DFT results

WSi<sub>2</sub>O<sub>6</sub> (C2/c)
functional: HSE06
calculated E<sub>g</sub> (direct): 1.72 eV

Ta4Nb4Pt (I4/mmm)
functional: r2SCAN
ε<sub>2</sub>^inter(0.5 eV): 116
ε<sub>2</sub>^inter(0.75 eV): 64
ε<sub>2</sub>^inter(1 eV): 45
ε<sub>2</sub>^inter(1.25 eV): 42
ε<sub>2</sub>^inter(1.5 eV): 36
ε<sub>2</sub>^inter(2 eV): 24

chromium mononitride (CrN) (P6<sub>3</sub>/mmc)
functional: r2SCAN
energy above the ground-state hull: 22 meV atom⁻¹
E<sub>coh</sub>: 4.98 eV atom⁻¹
ρ<sub>calc</sub>: 6.20 g/cm3
expt.: CrN (NaCl type, Fm-3m): cohesive energy 5.14 eV per atom; CrN (fcc, Fm-3m): density 6.12 g/cm³

Zn<sub>3</sub>Pt<sub>4</sub>YSr<sub>2</sub> (P-4m2)
functional: r2SCAN
ε<sub>1</sub> at 633 nm: -5.0
ε″(633 nm): 16

MnNiO<sub>2</sub>F<sub>2</sub> (P2/c)
functional: r2SCAN+U
hole eff. mass (2° from bc-plane normal): 3.2 m0
valence-band hole effective mass at an angle of 2° to c: 42 m0

ZnPt<sub>3</sub>Ni<sub>2</sub> (P4/mmm)
functional: r2SCAN
Bader partial charge averaged over Ni sites: 0.45 e
Bader partial charge averaged over Pt sites: -0.51 e
Bader partial charge averaged over Zn sites: 0.64 e

Sc<sub>6</sub>CP<sub>3</sub> (P2<sub>1</sub>/c)
functional: r2SCAN
V/N: 18.2 Å3/atom

InMgErS<sub>4</sub> (Imma)
functional: r2SCAN shifted to the HSE06 gap
zero-frequency electronic refractive index: 2.36
optical permittivity ε<sub>opt</sub>: 5.55
refractive index at 589 nm: 2.49
birefringence in the long-wavelength limit: 0.048
birefringence at a wavelength of 589 nm: 0.042
direct optical absorption onset E<sub>onset</sub> at 1 μm⁻¹: 1.82 eV

manganic phosphate (MnPO<sub>4</sub>) (Pnma)
functional: r2SCAN+U
manganese site moment: 3.31 μ_B

TbRh3C (Pm-3m)
functional: r2SCAN
Tb 5d PDOS at E<sub>F</sub> (states/eV/Tb atom): 0.015
Rh 4d PDOS at E<sub>F</sub> (states/eV/Rh atom): 0.13
C 2p PDOS at E<sub>F</sub> (states/eV/C atom): 0.059

Bi<sub>4</sub>SeS<sub>5</sub> (C2/m)
functional: r2SCAN+rVV10
m*<sub>DOS</sub> (electrons): 0.50 m0
effective density of states at the conduction band edge at 300 K: 8.9e+18 cm^-3
energy separation to the next conduction band: 0.32 eV
hole effective mass: 1.0 m0
hole DOS effective mass: 1.6 m0
effective density of states at the valence band edge at 300 K: 5.3e+19 cm^-3

Zn<sub>2</sub>Fe<sub>6</sub>B (Fm-3m)
functional: r2SCAN
magnetic moment per atom: 1.62 μB per atom